Within PBEsol on HSE06 geometries, Ca on Al's site next to Ca on Al's site in wurtzite AlN (P63mc) (charge +1, spin 3/2, about C1 symmetry, nucleus: Ca with 5 N at 2.17 to 2.89 Å, part of the defect, 2.22 Å from the atom with the most spin) (remark: the ground state is unsure) is found to have a quadrupole coupling eQVzz/h of ⁴³Ca of -2.37 MHz and a net spin on the atom (in its Voronoi cell) of 0.079 electrons.

Within DD-PBE0 on HSE06 geometries, the carbon–calcium complex (C(Al)–Ca(Al)) in corundum (Al₂O₃) (charge -1, spin 1/2, about C1 symmetry, nucleus: Ca with 6 O at 2.06 to 2.37 Å, part of the defect, 3.18 Å from the atom with the most spin) is found to have a quadrupole coupling eQVzz/h of ⁴³Ca of -4.32 MHz and a net spin on the atom (in its Voronoi cell) of 0.003 electrons.